compound	symmetry	system	theory	remark	result
Ba2ZrTiO6	P4mm	neutral Ba-on-Zr antisite, 40-atom cell	DFT (PBE)	doubtful: the moment doesn't fit the electron count, so bands are partly filled on this k-mesh	net spin magnetic moment per cell 0.611 μ_B; maximum site-projected spin moment 0.079 μ_B
wurtzite SiGe	P63mc	As substituting for Ge, 25% As	r2SCAN+rVV10	doubtful	net spin magnetic moment per cell 0.109 μ_B; maximum site-projected spin moment 0.020 μ_B
TiNiGe	No. 62	H$_{i}^{×}$, supercell of 24 atoms	DFT (PBEsol)	doubtful	net spin magnetic moment per cell 0.338 μ_B; maximum site-projected spin moment 0.023 μ_B
VW$_{2}$NbS$_{8}$	No. 25	As$_{S}$ (next to 2 Nb and 1 W), 6.25% As substitution	optB88-vdW	doubtful	net spin magnetic moment per cell 0.005 μ_B; maximum site-projected spin moment 0.000 μ_B
GeO$_{2}$	No. 141	P$_{O}$, 1/20 substitution	DFT (PBE)	-	net spin magnetic moment per cell 1 μ_B; maximum site-projected spin moment 0.400 μ_B
half-Heusler YNiBi	-	Y$_{i}^{×}$, supercell of 24 atoms	r2SCAN meta-GGA	doubtful	net spin magnetic moment per cell 0.497 μ_B; maximum site-projected spin moment 0.043 μ_B
InGa$_{2}$N$_{3}$	No. 156	Va$_{In}^{×}$ (site 1 of 2), supercell of 36 atoms	DFT (PBE)	doubtful: the moment doesn't fit the electron count, so bands are partly filled on this k-mesh	net spin magnetic moment per cell 2.749 μ_B; maximum site-projected spin moment 0.547 μ_B
Ga$_{4}$Te$_{2}$SeS	No. 156	Hg$_{Ga}$ (site 3 of 4), 6.25% Hg substitution	PBE+D4	doubtful: the moment doesn't fit the electron count, so bands are partly filled on this k-mesh	net spin magnetic moment per cell 0.553 μ_B; maximum site-projected spin moment 0.053 μ_B
tetragonal ZrO$_{2}$	-	Nb$_{Zr}$, 1/8 substitution	DFT-LDA	-	net spin magnetic moment per cell 0.985 μ_B
InGaAl2N4	P-42m	Pb substituting for Ga, 1 in 4	WC	-	net spin magnetic moment per cell 0.926 μ_B; maximum site-projected spin moment 0.130 μ_B
Sc$_{2}$GaAlO$_{6}$	No. 146	Va$_{Al}^{×}$, supercell of 40 atoms	DFT (PBEsol)	-	net spin magnetic moment per cell 3 μ_B; maximum site-projected spin moment 0.353 μ_B
SnGeS$_{4}$	No. 82	Bi$_{Ge}$, 1/5 substitution	RPBE	-	net spin magnetic moment per cell 1 μ_B; maximum site-projected spin moment 0.199 μ_B
CuInO$_{2}$	No. 194	N$_{O}$, 25% N substitution	DFT (PBEsol)	doubtful	net spin magnetic moment per cell 0.977 μ_B
Ba$_{2}$SrTi$_{3}$O$_{9}$	No. 25	Va$_{O}^{×}$ (site 1 of 6), supercell of 30 atoms	DFT (PBE)	doubtful: the moment doesn't fit the electron count, so bands are partly filled on this k-mesh	net spin magnetic moment per cell 1.528 μ_B; maximum site-projected spin moment 0.185 μ_B
Mg$_{2}$GeSiN$_{4}$	No. 4	Al$_{Si}$, 1/4 substitution	PBEsol+D3	doubtful: the moment doesn't fit the electron count, so bands are partly filled on this k-mesh	net spin magnetic moment per cell 0.870 μ_B; maximum site-projected spin moment 0.144 μ_B
K$_{2}$MnS$_{2}$	No. 72	Ba$_{K}$, 25% Ba substitution	DFT (PBEsol)	-	net spin magnetic moment per cell 9 μ_B; maximum site-projected spin moment 3.693 μ_B
LaNbO4	I41/a	Sr substituting for La, 1 in 4	DFT (PBEsol)	-	net spin magnetic moment per cell 0.986 μ_B; maximum site-projected spin moment 0.075 μ_B
GaAlAsSb	No. 160	Al$_{As}^{×}$, supercell of 28 atoms	PW91	doubtful	net spin magnetic moment per cell 0.001 μ_B
Sc3Al2GaN6	R3	neutral N vacancy (site 2 of 4), 24-atom cell	r2SCAN meta-GGA	-	net spin magnetic moment per cell 1 μ_B; maximum site-projected spin moment 0.076 μ_B
InGaSe2	P-3m1	Cd substituting for In, 1 in 8	DFT-LDA	doubtful	net spin magnetic moment per cell 0.466 μ_B; maximum site-projected spin moment 0.039 μ_B
WO$_{3}$	No. 113	Ta$_{W}$, 25% Ta substitution	revPBE	doubtful: the moment doesn't fit the electron count, so bands are partly filled on this k-mesh	net spin magnetic moment per cell 0.537 μ_B; maximum site-projected spin moment 0.092 μ_B
MgGeO$_{3}$	No. 8	Ga$_{Ge}$ (6-fold site), 25% Ga substitution	DFT (PBEsol)	doubtful	net spin magnetic moment per cell 0.107 μ_B; maximum site-projected spin moment 0.365 μ_B
In$_{3}$GaSe$_{3}$S	No. 156	In$_{Se}^{×}$ (site 3 of 3), supercell of 32 atoms	PBE+D3	-	net spin magnetic moment per cell 0.987 μ_B; maximum site-projected spin moment 0.250 μ_B
CdHgZn$_{3}$S$_{5}$	No. 160	Ga$_{Zn}$ (site 1 of 3), 16.7% Ga substitution	DFT (PBEsol)	doubtful	net spin magnetic moment per cell 0.102 μ_B; maximum site-projected spin moment 0.028 μ_B